Simulation summary

Crystal; Space group; Case; Method; Calculated band gap [eV]
Ca2O6SiTi; #225; (001) plane strained biaxially by +4.5%; DFT-LDA; 2.13
SnSiO4; Cmmm; +1.5% biaxial strain in the (010) plane, other dimensions held; PBE0@PBE; 4.32
ordered Sn0.75Si0.25C; #215; (001) plane strained biaxially by -2.4%; HSE06 hybrid DFT; 2.21
Ba4HfO12Zr3; #229; (001) plane strained biaxially by -2%; DFT-LDA; 3.15
Hf5N6Zr; #187; under an applied pressure of 16 GPa; r2SCAN meta-GGA; 0.00
GeSnO3; Pm-3m; -; B3LYP; 3.31
MoReS2Se2; #187; (0001) plane strained biaxially by +3.6%; PBE+D3(BJ); 0.00
ordered AlP0.2As0.8; #160; keeping the Ga5PAs4 lattice; HSE06 hybrid DFT; 2.07